Calculated properties

The reaction O-H* + Ru(cymene)(chd) → O-Ru(cymene)(chd·H)* (Ru(cymene)(chd) = (1,3-cyclohexadiene)(p-cymene)ruthenium) on methylated amorphous SiO2 with 2.8 Si-CH3/nm² and 1.4 OH/nm² (model of SiOCH) (A = 1.45 nm², P = 10 Pa) was studied in transition-state theory on HSE06-D3(BJ)//r2SCAN+rVV10 (remark: r2SCAN+rVV10 missed its lab check on sticking probabilities; a lower path may exist; one patch of a glass that a learned potential made; the slab may have a lower form), where its Arrhenius activation energy of the reaction from the adsorbed state at 250 °C equals 1.02 eV, its log10 of the surface reaction rate constant relative to the adsorbed state, k in s⁻¹, T = 250 °C equals 2.2, its log10 of the rate constant of the reverse reaction in s⁻¹ at 250 °C equals 7.3 and its log10 of the one-way (forward) rate per site in s⁻¹ at 250 °C, with no reverse reaction equals -4.1.